Computed values

1. α-cristobalite SiO2(101) with 4.9 single silanols per nm², Cl atom (in Cl3HOW; bonded to W; accepting an H bond from O) of the adsorbed product of the step O-WCl4* + H2O → O-WCl3(OH)* + HCl (earlier: WCl5 binds at O-H and loses Cl as HCl), coverage 0.61 per nm²: r²SCAN+rVV10 (remark: the product may have lower forms) length of the Cl–W bond 2.43 Å, H···A distance as acceptor A in O–H···A 2.12 Å, vertical offset Δz from the highest non-H atom of the pre-adsorption surface 1.2 Å
2. the gas-phase dissociative ionization e⁻ + Al(tBu) → Al + tBu⁺ + 2 e⁻: PBE0-D3(BJ)//ωB97X-D3(BJ) (remark: not checked against measurements) thermochemical reaction threshold ΔE(0 K) 9.04 eV
3. CH₂CH₂OH(a) → CHCH₂OH(a) + H(a) on the Co(0001) facet: RPBE//rev-vdW-DF2 reaction barrier measured from the adsorbed reactant 0.54 eV
4. zinc monoxide [#186], (0001) extrinsic stacking fault, image separation of 50 Å: TASK on r²SCAN geometries (remark: not checked against measurements) calculated bandgap narrowing 0.129 eV, valence-band offset relative to the perfect crystal (positive when the edge is higher) 0.069 eV, conduction band minimum relative to that of the pristine bulk -0.060 eV
5. TiI₃ adsorbed on the Si/Ti-terminated Ti₅Si₃(0001) surface: detailed balance with unit sticking on optB88-vdW//rev-vdW-DF2 (remark: the same calculation in rev-vdW-DF2 missed its lab check on binding energies) log₁₀ of the desorption rate coefficient in s⁻¹ at 200 °C -32.5, log₁₀ of the desorption rate coefficient in s⁻¹ at 300 °C -23.7, log₁₀ of the desorption rate coefficient in s⁻¹ at 400 °C -17.6
6. clean (001) surface of GaAs in the c(4×4)β structure, reaction 2 As (top layer) → As2(g) + a dimer vacancy (desorption of a group V dimer) at the two atoms of one dimer (bare As and bare As), dimer at the centre of its block, simulation cell of 1.28 nm²: HSE06-D3(BJ)//r²SCAN+rVV10 (remark: not checked against measurements; for the first to leave a perfect terrace; no saddle was found) activation barrier 5.25 eV
7. pristine (100) surface of TiN, reaction RuO4 → RuO3* + O* at a full inhibitor layer of trimethoxy(propyl)silane (bound by Si(nPr)(OMe)3 → SiC5H13O2* + CH3O*; 1.7 per nm²), less one molecule per cell,, 1.78 nm² slab cell, gas phase at 10 Pa: transition-state theory on r²SCAN+rVV10 (remark: not checked against measurements; from a constrained structure, not a true saddle; its electronic state is in doubt; with estimated vibrations) log10 of the reactive sticking coefficient at 250 °C 0.0
8. first transition state in the aqueous oxidation of the In-P bond of In(OH)2(H2O)-PH2 (a cluster model of InP) by H2O2, 3 further explicit waters, etchant at 1 mol/L, multistep oxidation; at this point: P-O forms, O-O breaks and 2 H transfers: B3LYP-D4/C-PCM In–P_LG distance (LG: leaving group) 2.517 Å, imaginary-mode frequency νi (magnitude) 548 cm^-1